Compound, Space group, Functional, Formation energy from the elements [eV/atom]
VFe2Ni9, P-3m1, r²SCAN, -0.12
MnScO3, Cc, r²SCAN, -2.92
NaTlMgTiNbTe5, Pm, r²SCAN, -0.73
ZnSi3P2, I-4m2, LAK, -0.24
Ti2NbO5, Pc, r2SCAN+U, -3.05
Cu3Fe3Se8, R-3m, r²SCAN, -0.24
Fe2W2O9, P2_1/m, r²SCAN, -1.95
NbVP2S6, C2, r²SCAN, -0.69
Mg3ZrO5, C2/m, r²SCAN, -3.18
Sr12Pb4Po3Te13, R3m, r2SCAN+rVV10, -1.60
MnFeSi5, P4/nmm, r²SCAN, -0.10
ordered Sn0.6Ge0.4, P-3, r²SCAN, 0.05
Mg3MoN4, P6_3mc, r²SCAN, -0.99
(NO2)2Zr4(NO3)(PO4)2(OH)F10, P1, HSEsol, -2.36
GdTaO4, P21/c, r²SCAN, -3.49
YCu3O6, P-1, r²SCAN, -1.42